{"compound": "Sr2TiRuO6", "space_group": "P4/mmm", "method": "r2SCAN", "remark": "doubtful: it includes the strain energy of another functional's geometry", "formation energy per atom [eV atom⁻¹]": -2.77}
{"compound": "Zn5S4Se", "space_group": "R3m", "method": "LDA", "formation energy per atom [eV atom⁻¹]": -0.76}
{"compound": "La3YFe4O12", "space_group": "Im-3m", "method": "PBEsol", "formation energy per atom [eV atom⁻¹]": -2.45}
{"compound": "Li2ZnTiH8", "space_group": "P-1", "method": "PBEsol", "formation energy per atom [eV atom⁻¹]": -0.21}
{"compound": "TlPbI₃", "space_group": "Cmcm", "method": "TPSS", "remark": "doubtful: it includes the strain energy of another functional's geometry", "formation energy per atom [eV atom⁻¹]": -0.73}
{"compound": "SnSi₄C", "space_group": "P3m1", "method": "MACE-MPA-0 (machine-learned potential)", "remark": "doubtful: it relaxed to a cell whose proportions differ from the given one's by over 8%", "formation energy per atom [eV atom⁻¹]": 0.39}
{"compound": "CdSiO₂", "space_group": "P6̄m2", "method": "rev-vdW-DF2", "formation energy per atom [eV atom⁻¹]": -1.47}
{"compound": "Sn₄ZrSe₁₀", "space_group": "P3̄m1", "method": "optB88-vdW", "formation energy per atom [eV atom⁻¹]": -0.53}
{"compound": "BiSbTe₃", "space_group": "R3m", "method": "rev-vdW-DF2", "remark": "doubtful: it includes the strain energy of another functional's geometry", "formation energy per atom [eV atom⁻¹]": -0.17}
{"compound": "LaYSc₂O₆", "space_group": "P4/mmm", "method": "r2SCAN", "formation energy per atom [eV atom⁻¹]": -3.51}
{"compound": "BaPbZr2O6", "space_group": "Cm", "method": "SevenNet-l3i5 (machine-learned potential)", "formation energy per atom [eV atom⁻¹]": -2.82}
{"compound": "Cs₂Zn₃N₂S", "space_group": "P6/mmm", "method": "MACE-MPA-0+D3(BJ) (machine-learned potential)", "formation energy per atom [eV atom⁻¹]": -0.09}
{"compound": "W3VSi8", "space_group": "P2/m", "method": "RPBE", "remark": "doubtful: it includes the strain energy of another functional's geometry", "formation energy per atom [eV atom⁻¹]": -0.33}
{"compound": "CoGe₂NiSi₄", "space_group": "Pm", "method": "PBE", "formation energy per atom [eV atom⁻¹]": -0.06}
{"compound": "LuYAl₂O₆", "space_group": "Pmma", "system": "Pmma site ordering, fraction of unlike pairs = 67%", "method": "PBE", "formation energy per atom [eV atom⁻¹]": -3.29}
{"compound": "SnPbTe₂", "space_group": "Pmn2₁", "method": "rev-vdW-DF2", "formation energy per atom [eV atom⁻¹]": -0.35}
{"compound": "MgSnN₂", "space_group": "R3m", "method": "r2SCAN", "remark": "doubtful", "formation energy per atom [eV atom⁻¹]": -0.40}
{"compound": "PbO", "space_group": "Pmn2₁", "method": "PBE+D3(BJ)", "formation energy per atom [eV atom⁻¹]": -1.07, "expt.": "PbO (α, tetragonal, P4/nmm): formation enthalpy = -219 kJ/mol"}
{"compound": "Sc₂In₂Al₃N₇", "space_group": "Cm", "method": "PW91", "remark": "doubtful: it includes the strain energy of another functional's geometry", "formation energy per atom [eV atom⁻¹]": -1.09}
{"compound": "NdIrGe₃", "space_group": "I4mm", "method": "PET-OMat-S (machine-learned potential)", "formation energy per atom [eV atom⁻¹]": -0.65}
{"compound": "Sr₂TiMnO₆", "space_group": "Fm3̄m", "method": "PBEsol", "remark": "not the ground state", "formation energy per atom [eV atom⁻¹]": -2.85}
{"compound": "ordered Ge₀.₃₇₅Si₀.₆₂₅", "space_group": "P3m1", "method": "PBE", "formation energy per atom [eV atom⁻¹]": 0.03}
{"compound": "ordered Mo₀.₅W₀.₅S₂", "space_group": "P6̄m2", "method": "PBE", "remark": "doubtful: it includes the strain energy of another functional's geometry", "formation energy per atom [eV atom⁻¹]": -0.89}
{"compound": "MgCr₄S₈", "space_group": "R3m", "method": "PBE", "formation energy per atom [eV atom⁻¹]": -0.72}